DFT results

Formula & Symmetry & System & observed & Theory & Remark & Result \\
\hline
wurtzite AlN with Mg on 16.7% of the cation sites and Zr on 16.7% of the cation sites & - & (0001) film at +3% biaxial strain, one quasi-random Al32Mg8Zr8N48 cell & - & r2SCAN+rVV10 & not checked against measurements & lattice constant a 3.340 Å; c lattice parameter 4.858 Å \\
wz-AlN:Mg,Si with 8.33% Mg and 8.33% Si as percentages of all cation sites & - & (0001) film, -2% epitaxial strain, one Al$_{40}$Mg$_{4}$Si$_{4}$N$_{48}$ SQS supercell & - & GGA-PBEsol & not checked against measurements & lattice constant a 3.056 Å; c lattice parameter 5.053 Å \\
In-doped wurtzite Zn$_{0.67}$Mg$_{0.33}$O with In on 8.33% of cation sites and charge-compensating vacancies on 4.17% of cation sites & - & 0 GPa, Zn$_{26}$Mg$_{16}$In$_{4}$O$_{48}$ quasirandom supercell, single configuration & - & r2SCAN+rVV10 & not checked against measurements & lattice constant a 3.329 Å; c lattice parameter 4.929 Å \\
aluminum- and germanium-doped Pca2_1 HfO$_{2}$ with the two dopants on 12.5% and 6.25% of the cation sites respectively and 3.12% of the O sites vacant for charge compensation & - & 0 GPa, Hf$_{26}$Al$_{4}$Ge$_{2}$O$_{62}$ quasirandom supercell, single configuration & - & HSE & not checked against measurements; the polar phase is strongly distorted & lattice constant a 5.239 Å; b 4.993 Å; c lattice parameter 5.007 Å \\
the 180° domain wall on (21-30) in wurtzite Ga0.500Sc0.500N & - & an IDB* with a kink every 2½ cells, whose step moves those kinks, one random arrangement of 216 sites & - & r2SCAN+rVV10 & - & unit-cell parameter a in the single-domain state 3.388 Å; lattice parameter c of a single domain 5.078 Å \\
wurtzite-type Al$_{0.75}$Sc$_{0.25}$N containing O at 12.5% of anion sites and charge-balancing cation vacancies at 4.17% of cation sites & - & 0 GPa, Al$_{34}$Sc$_{12}$N$_{42}$O$_{6}$ quasirandom supercell, single configuration & - & r2SCAN+rVV10 & not checked against measurements & lattice constant a 3.228 Å; c lattice parameter 4.973 Å \\
HfO$_{2}$ in space group Pca2₁ (No. 29) & - & (001) thin film under +2% biaxial strain & - & LDA & not checked against measurements & lattice constant a 5.286 Å; b 5.077 Å; c lattice parameter 4.934 Å \\
Sc-substituted wurtzite AlN (16.7% cation-site substitution) & - & (0001) film, -3% epitaxial strain, one Al$_{40}$Sc$_{8}$N$_{48}$ SQS supercell & - & r²SCAN & not checked against measurements & lattice constant a 3.088 Å; c lattice parameter 5.125 Å \\
LuNi$_{2}$Si$_{2}$ & I4/mmm & - & - & r²SCAN & - & a 3.8829 Å; unit-cell parameter c 9.4538 Å \\
perovskite compound SrTiO$_{3}$ & - & (111) film clamped to the lattice of SrNbO3, space group Cc, pseudocubic axes a ≤ b ≤ c & - & GGA-PBEsol & not checked against measurements & a 3.950 Å; lattice constant b 3.955 Å; unit cell parameter c 3.955 Å; formula unit volume V$_{fu}$ 61.70 Å3; average cation–anion–cation bond angle between linked octahedra 168.8 °; greatest deviation of any interaxial angle from 90° 1.7 ° \\
ZrO$_{2}$ (polar orthorhombic Pca2₁) doped with Be on 3.12% of the cation sublattice and charge-balanced by vacancies on 1.56% of O sites & - & (001) film, 0% epitaxial strain, one Zr$_{31}$BeO$_{63}$ SQS supercell & - & LDA & not checked against measurements & lattice constant a 5.208 Å; b 5.034 Å; c lattice parameter 5.027 Å \\
B3-type Al$_{0.83}$Sc$_{0.17}$N with Lu at 2.08% cation-site occupancy & - & 0 GPa, Al$_{39}$Sc$_{8}$LuN$_{48}$ quasirandom supercell, single configuration & - & GGA-PBEsol & not checked against measurements & lattice constant a 4.470 Å \\
Ce-doped o-HfO$_{2}$ (Pca2₁) at 12.5% of the cation sites, with the dopants layered in successive adjacent cation planes perpendicular to a & - & relaxed lattice, Hf$_{28}$Ce$_{4}$O$_{64}$ simulation cell & - & GGA-PBEsol & - & lattice constant a 5.270 Å; b 5.073 Å; c lattice parameter 5.092 Å \\
beta-MoGe2 & I4/mmm & - & a = 3.313, c = 8.195 Å (β, X-ray diffraction) & r²SCAN & - & a 3.318 Å; unit-cell parameter c 8.193 Å \\
B-substituted wurtzite AlN (16.7% of all cation sites) with neighboring c-plane cation layers filled one by one & - & relaxed lattice, Al$_{40}$B$_{8}$N$_{48}$ simulation cell & - & r2SCAN+rVV10 & not checked against measurements & lattice constant a 3.077 Å; c lattice parameter 4.820 Å \\
polar orthorhombic (Pca21) ZrO2 with Si on 6.25% of the cation sites, with the dopants filling adjacent cation planes in turn, normal to the polar phase's b axis & - & stress-free, Zr30Si2O64 cell & - & LDA & not checked against measurements & lattice constant a 5.216 Å; b 4.994 Å; c lattice parameter 5.026 Å \\